Simulation summary

When a (1 0 0)-oriented HfTiGe2Si2 surface (space group C2, monoclinic) (4.3 Å film) is calculated with PBE, the work function is 4.21 eV.